First-principles data

SmNiB3C in I-42m / DFT (r2SCAN) / minimum over directions of the r2SCAN phonon-limited resistivity ρ at room temperature: 36.52 μΩ cm / ρ$_{max}$/ρ$_{min}$ over crystal directions in r2SCAN: 2.35 / electrical resistivity due to phonon scattering at 77 K, calculated with Ziman's formula and the r2SCAN functional: 5.20 μΩ cm / relative temperature coefficient of the electron-phonon resistivity, d(ln ρ)/dT, at room temperature: 0.466 % per K / τ$_{Drude}$ (300 K, r2SCAN): 13.5 fs / intraband plasma energy at the r2SCAN level: 2.48 eV
hexagonal B7 Be1 Os3 V1 in P6$_{3}$mc / DFT (r2SCAN) / minimum over directions of the r2SCAN phonon-limited resistivity ρ at room temperature: 6.85 μΩ cm / ρ$_{max}$/ρ$_{min}$ over crystal directions in r2SCAN: 9.32 / electrical resistivity due to phonon scattering at 77 K, calculated with Ziman's formula and the r2SCAN functional: 1.57 μΩ cm / relative temperature coefficient of the electron-phonon resistivity, d(ln ρ)/dT, at room temperature: 0.442 % per K / τ$_{Drude}$ (300 K, r2SCAN): 14.3 fs / intraband plasma energy at the r2SCAN level: 4.50 eV
cubic Na1 O8 Pb1 Pt6 in Pm-3 / DFT (r2SCAN) / minimum over directions of the r2SCAN phonon-limited resistivity ρ at room temperature: 15.67 μΩ cm / ρ$_{max}$/ρ$_{min}$ over crystal directions in r2SCAN: 1.00 / electrical resistivity due to phonon scattering at 77 K, calculated with Ziman's formula and the r2SCAN functional: 2.79 μΩ cm / temperature coefficient of resistivity (TCR) due to electron-phonon scattering at room temperature, calculated with r2SCAN: 0.374 % per K / τ$_{Drude}$ (300 K, r2SCAN): 29.8 fs / intraband plasma energy at the r2SCAN level: 3.24 eV
monoclinic Sc3 Se2 Si1 in C2/m / DFT (r2SCAN) / minimum over directions of the r2SCAN phonon-limited resistivity ρ at room temperature: 18.92 μΩ cm / ρ$_{max}$/ρ$_{min}$ over crystal directions in r2SCAN: 1.12 / electrical resistivity due to phonon scattering at 77 K, calculated with Ziman's formula and the r2SCAN functional: 2.28 μΩ cm / temperature coefficient of resistivity (TCR) due to electron-phonon scattering at room temperature, calculated with r2SCAN: 0.384 % per K / τ$_{Drude}$ (300 K, r2SCAN): 16.7 fs / intraband plasma energy at the r2SCAN level: 3.86 eV
tetragonal Ge3 La1 Ni1 in I4mm / DFT (r2SCAN) / minimum over directions of the r2SCAN phonon-limited resistivity ρ at room temperature: 11.26 μΩ cm / ρ$_{max}$/ρ$_{min}$ over crystal directions in r2SCAN: 3.58 / electrical resistivity due to phonon scattering at 77 K, calculated with Ziman's formula and the r2SCAN functional: 2.44 μΩ cm / temperature coefficient of resistivity (TCR) due to electron-phonon scattering at room temperature, calculated with r2SCAN: 0.358 % per K / τ$_{Drude}$ (300 K, r2SCAN): 15.7 fs / intraband plasma energy at the r2SCAN level: 4.59 eV
tetragonal Dy1 Ir1 Ru2 Sc2 in P4/mmm / DFT (r2SCAN) / minimum over directions of the r2SCAN phonon-limited resistivity ρ at room temperature: 5.32 μΩ cm / ρ$_{max}$/ρ$_{min}$ over crystal directions in r2SCAN: 1.06 / electron-phonon resistivity at 77 K in the Ziman approximation: 0.91 μΩ cm / temperature coefficient of resistivity (TCR) due to electron-phonon scattering at room temperature, calculated with r2SCAN: 0.360 % per K / τ$_{Drude}$ (300 K, r2SCAN): 24.4 fs / intraband plasma energy at the r2SCAN level: 6.03 eV
orthorhombic Ge1 H3 Tb2 in Cmcm / DFT (r2SCAN) / minimum over directions of the r2SCAN phonon-limited resistivity ρ at room temperature: 18.69 μΩ cm / ρ$_{max}$/ρ$_{min}$ over crystal directions in r2SCAN: 7.31 / electrical resistivity due to phonon scattering at 77 K, calculated with Ziman's formula and the r2SCAN functional: 5.84 μΩ cm / relative temperature coefficient of the electron-phonon resistivity, d(ln ρ)/dT, at room temperature: 0.408 % per K / τ$_{Drude}$ (300 K, r2SCAN): 11.6 fs / intraband plasma energy at the r2SCAN level: 3.41 eV
rhombohedral Ge1 Pd2 Sr1 in R-3m / DFT (r2SCAN) / minimum over directions of the r2SCAN phonon-limited resistivity ρ at room temperature: 10.14 μΩ cm / ρ$_{max}$/ρ$_{min}$ over crystal directions in r2SCAN: 10.27 / electrical resistivity due to phonon scattering at 77 K, calculated with Ziman's formula and the r2SCAN functional: 3.01 μΩ cm / temperature coefficient of resistivity (TCR) due to electron-phonon scattering at room temperature, calculated with r2SCAN: 0.345 % per K / τ$_{Drude}$ (300 K, r2SCAN): 8.4 fs / intraband plasma energy at the r2SCAN level: 6.33 eV
rhombohedral Al6 Cu3 Sr2 Zn8 in R-3m / DFT (r2SCAN) / minimum over directions of the r2SCAN phonon-limited resistivity ρ at room temperature: 18.83 μΩ cm / ρ$_{max}$/ρ$_{min}$ over crystal directions in r2SCAN: 1.02 / electrical resistivity due to phonon scattering at 77 K, calculated with Ziman's formula and the r2SCAN functional: 2.76 μΩ cm / temperature coefficient of resistivity (TCR) due to electron-phonon scattering at room temperature, calculated with r2SCAN: 0.371 % per K / τ$_{Drude}$ (300 K, r2SCAN): 15.5 fs / intraband plasma energy at the r2SCAN level: 4.08 eV
hexagonal scandium monoselenide (ScSe) in P6$_{3}$/mmc / DFT (r2SCAN) / minimum over directions of the r2SCAN phonon-limited resistivity ρ at room temperature: 54.09 μΩ cm / ρ$_{max}$/ρ$_{min}$ over crystal directions in r2SCAN: 2.39 / electron-phonon resistivity at 77 K in the Ziman approximation: 9.57 μΩ cm / temperature coefficient of resistivity (TCR) due to electron-phonon scattering at room temperature, calculated with r2SCAN: 0.367 % per K / τ$_{Drude}$ (300 K, r2SCAN): 11.5 fs / intraband plasma energy at the r2SCAN level: 2.51 eV
tetragonal B1 Pt3 Y1 in P4mm / DFT (r2SCAN) / minimum over directions of the r2SCAN phonon-limited resistivity ρ at room temperature: 8.12 μΩ cm / ρ$_{max}$/ρ$_{min}$ over crystal directions in r2SCAN: 1.26 / electrical resistivity due to phonon scattering at 77 K, calculated with Ziman's formula and the r2SCAN functional: 1.64 μΩ cm / temperature coefficient of resistivity (TCR) due to electron-phonon scattering at room temperature, calculated with r2SCAN: 0.378 % per K / Drude relaxation time at room temperature: 28.8 fs / intraband plasma energy at the r2SCAN level: 4.25 eV
tetragonal C2 Nb1 Zr1 in P4/nmm / DFT (r2SCAN) / minimum over directions of the r2SCAN phonon-limited resistivity ρ at room temperature: 33.95 μΩ cm / ρ$_{max}$/ρ$_{min}$ over crystal directions in r2SCAN: 1.84 / electrical resistivity due to phonon scattering at 77 K, calculated with Ziman's formula and the r2SCAN functional: 7.80 μΩ cm / temperature coefficient of resistivity (TCR) due to electron-phonon scattering at room temperature, calculated with r2SCAN: 0.389 % per K / τ$_{Drude}$ (300 K, r2SCAN): 3.5 fs / intraband plasma energy at the r2SCAN level: 5.33 eV
hexagonal Dy3 Ga2 Sn3 in P-62m / DFT (r2SCAN) / minimum over directions of the r2SCAN phonon-limited resistivity ρ at room temperature: 25.76 μΩ cm / ρ$_{max}$/ρ$_{min}$ over crystal directions in r2SCAN: 1.05 / electrical resistivity due to phonon scattering at 77 K, calculated with Ziman's formula and the r2SCAN functional: 5.06 μΩ cm / temperature coefficient of resistivity (TCR) due to electron-phonon scattering at room temperature, calculated with r2SCAN: 0.350 % per K / τ$_{Drude}$ (300 K, r2SCAN): 12.5 fs / intraband plasma energy at the r2SCAN level: 3.83 eV
hexagonal Na2 S6 Ta3 in P-62m / DFT (r2SCAN) / minimum over directions of the r2SCAN phonon-limited resistivity ρ at room temperature: 72.55 μΩ cm / ρ$_{max}$/ρ$_{min}$ over crystal directions in r2SCAN: 3.62 / electrical resistivity due to phonon scattering at 77 K, calculated with Ziman's formula and the r2SCAN functional: 14.95 μΩ cm / temperature coefficient of resistivity (TCR) due to electron-phonon scattering at room temperature, calculated with r2SCAN: 0.371 % per K / τ$_{Drude}$ (300 K, r2SCAN): 9.7 fs / intraband plasma energy at the r2SCAN level: 2.29 eV
Hf3Be4C5 in R-3m / DFT (r2SCAN) / minimum over directions of the r2SCAN phonon-limited resistivity ρ at room temperature: 11.79 μΩ cm / ρ$_{max}$/ρ$_{min}$ over crystal directions in r2SCAN: 2.64 / electrical resistivity due to phonon scattering at 77 K, calculated with Ziman's formula and the r2SCAN functional: 0.96 μΩ cm / temperature coefficient of resistivity (TCR) due to electron-phonon scattering at room temperature, calculated with r2SCAN: 0.538 % per K / τ$_{Drude}$ (300 K, r2SCAN): 27.9 fs / intraband plasma energy at the r2SCAN level: 3.43 eV
SmPd5Zn2 in I4/mmm / DFT (r2SCAN) / minimum over directions of the r2SCAN phonon-limited resistivity ρ at room temperature: 14.53 μΩ cm / ρ$_{max}$/ρ$_{min}$ over crystal directions in r2SCAN: 1.17 / electrical resistivity due to phonon scattering at 77 K, calculated with Ziman's formula and the r2SCAN functional: 2.99 μΩ cm / temperature coefficient of resistivity (TCR) due to electron-phonon scattering at room temperature, calculated with r2SCAN: 0.351 % per K / τ$_{Drude}$ (300 K, r2SCAN): 22.1 fs / intraband plasma energy at the r2SCAN level: 3.70 eV
ScHf3Be4Ge4 in P-3m1 / DFT (r2SCAN) / minimum over directions of the r2SCAN phonon-limited resistivity ρ at room temperature: 16.56 μΩ cm / ρ$_{max}$/ρ$_{min}$ over crystal directions in r2SCAN: 1.37 / electrical resistivity due to phonon scattering at 77 K, calculated with Ziman's formula and the r2SCAN functional: 2.27 μΩ cm / temperature coefficient of resistivity (TCR) due to electron-phonon scattering at room temperature, calculated with r2SCAN: 0.398 % per K / τ$_{Drude}$ (300 K, r2SCAN): 19.4 fs / intraband plasma energy at the r2SCAN level: 3.72 eV
tetragonal Cu1 Dy1 Ni1 Si2 in P4/nmm / DFT (r2SCAN) / minimum over directions of the r2SCAN phonon-limited resistivity ρ at room temperature: 8.76 μΩ cm
monoclinic Al5 Cu4 Ni1 in C2/m / DFT (r2SCAN) / minimum over directions of the r2SCAN phonon-limited resistivity ρ at room temperature: 4.23 μΩ cm
trigonal Cu2 Li1 Sb2 Sr1 in P-3m1 / DFT (r2SCAN) / minimum over directions of the r2SCAN phonon-limited resistivity ρ at room temperature: 22.33 μΩ cm / ρ$_{max}$/ρ$_{min}$ over crystal directions in r2SCAN: 1.94 / electrical resistivity due to phonon scattering at 77 K, calculated with Ziman's formula and the r2SCAN functional: 5.17 μΩ cm / temperature coefficient of resistivity (TCR) due to electron-phonon scattering at room temperature, calculated with r2SCAN: 0.350 % per K / τ$_{Drude}$ (300 K, r2SCAN): 14.7 fs / intraband plasma energy at the r2SCAN level: 3.54 eV
YTe2S in Cmcm / DFT (r2SCAN) / minimum over directions of the r2SCAN phonon-limited resistivity ρ at room temperature: 10.24 μΩ cm / ρ$_{max}$/ρ$_{min}$ over crystal directions in r2SCAN: 581.07 / electrical resistivity due to phonon scattering at 77 K, calculated with Ziman's formula and the r2SCAN functional: 3.06 μΩ cm / temperature coefficient of resistivity (TCR) due to electron-phonon scattering at room temperature, calculated with r2SCAN: 0.349 % per K / τ$_{Drude}$ (300 K, r2SCAN): 6.8 fs / intraband plasma energy at the r2SCAN level: 6.66 eV
monoclinic Hf5 N5 Sc1 in C2/m / DFT (r2SCAN) / minimum over directions of the r2SCAN phonon-limited resistivity ρ at room temperature: 30.04 μΩ cm
trigonal B6 Cd1 Hf2 Mg2 Pd1 in P3m1 / DFT (r2SCAN) / minimum over directions of the r2SCAN phonon-limited resistivity ρ at room temperature: 13.58 μΩ cm / ρ$_{max}$/ρ$_{min}$ over crystal directions in r2SCAN: 6.12 / electrical resistivity due to phonon scattering at 77 K, calculated with Ziman's formula and the r2SCAN functional: 3.13 μΩ cm / temperature coefficient of resistivity (TCR) due to electron-phonon scattering at room temperature, calculated with r2SCAN: 0.402 % per K / Drude relaxation time at room temperature: 16.1 fs / intraband plasma energy at the r2SCAN level: 4.01 eV
trigonal Sb5 Te4 in P-3m1 / DFT (r2SCAN) / minimum over directions of the r2SCAN phonon-limited resistivity ρ at room temperature: 88.27 μΩ cm / ρ$_{max}$/ρ$_{min}$ over crystal directions in r2SCAN: 2.05 / electrical resistivity due to phonon scattering at 77 K, calculated with Ziman's formula and the r2SCAN functional: 24.89 μΩ cm / temperature coefficient of resistivity (TCR) due to electron-phonon scattering at room temperature, calculated with r2SCAN: 0.338 % per K / τ$_{Drude}$ (300 K, r2SCAN): 2.8 fs / intraband plasma energy at the r2SCAN level: 4.09 eV